crystal & symmetry & observed & method & ΔE$_f$ [eV/atom] \\
\hline
orthorhombic NiTa & Cmcm, #63 & - & r2SCAN & -0.18 \\
cubic ZnCa$_3$O$_4$ & I$\bar{4}$3m, #217 & - & r2SCAN & -2.75 \\
rhombohedral LaTlTe$_2$ & R$\bar{3}$m, #166 & - & r2SCAN & -1.35 \\
CrRh2Ir4 & P-31m & - & r2SCAN & -0.07 \\
orthorhombic GaInSr$_2$O$_5$ & Ima2, #46 & - & HSEsol & -2.40 \\
monoclinic AuLa$_2$Si$_2$ & C2/m, #12 & - & r2SCAN & -0.86 \\
rhombohedral InZn$_8$Na$_6$RbF$_{24}$ & R3, #146 & - & r2SCAN+rVV10 & -2.73 \\
triclinic Ti$_7$Mg$_3$LiSiO$_{16}$ & P1, #1 & - & HSE06 & -2.96 \\
orthorhombic Al$_2$CdTe$_4$ & Pmn2$_1$, #31 & - & r2SCAN+rVV10 & -0.54 \\
monoclinic PtRhAs$_4$ & P2$_1$/c, #14 & - & r2SCAN & -0.51 \\
SiCH2 & P3m1 & - & r2SCAN & -0.18 \\
TaIrSi & Pnma & - & r2SCAN & -0.88 \\
monoclinic niobium diantimonide (NbSb$_2$) & C2/m, #12 & - & PBEsol & -0.33 \\
tetragonal SnMgNa$_2$Se$_4$ & I$\bar{4}$2m, #121 & - & r2SCAN+rVV10 & -1.05 \\
monoclinic Ac$_2$La$_6$O$_{10}$NF & Pm, #6 & - & r2SCAN & -3.50 \\
monoclinic VTiP$_4$ & Cm, #8 & - & r2SCAN & -0.67 \\
hexagonal WHf$_2$C$_3$ & P6$_3$/mmc, #194 & - & r2SCAN & -0.77 \\
monoclinic MoV$_7$Ta$_7$PoO$_{40}$ & Cm, #8 & - & r2SCANh & -2.66 \\
rhombohedral Na$_2$SiTeO$_6$ & R3, #146 & - & r2SCAN+rVV10 & -2.03 \\
tetragonal AgPdTa & P4/nmm, #129 & - & r2SCAN & -0.19 \\
tetragonal Pd$_{10}$FeCa$_4$LiO$_{16}$ & I$\bar{4}$2m, #121 & - & r2SCAN & -1.47 \\
orthorhombic AlGa$_3$N$_4$ & Pmn2$_1$, #31 & - & r2SCAN & -0.88 \\
monoclinic Sc$_2$Ba$_2$O$_5$ & Pc, #7 & - & r2SCAN & -3.39 \\
monoclinic LaCaN$_3$ & Cm, #8 & - & r2SCAN & -1.01 \\
CoAl6Ge2 & P-62m & - & r2SCAN & -0.11 \\
rhombohedral Ga$_7$In$_6$SbP$_{14}$ & R3, #146 & - & r2SCANh & -0.34 \\
hexagonal CuSb & P6$_3$/mmc, #194 & - & PBEsol & 0.00 \\
orthorhombic Ga$_3$TcN$_4$ & Pmn2$_1$ & - & r2SCAN & -0.14 \\
orthorhombic Al$_{12}$Ti & Cmmm, #65 & - & r2SCAN & -0.12 \\
tetragonal HgBa$_7$Te$_7$ & P4/nmm, #129 & - & r2SCAN & -1.96 \\
α-Zr$_5$Si$_4$ & - & formation enthalpy = -195.3 kcal/mol, or -0.941 eV/atom (298 K) & r2SCAN & -0.95 \\
CaIn2As2 & P63/mmc & - & r2SCAN & -0.78 \\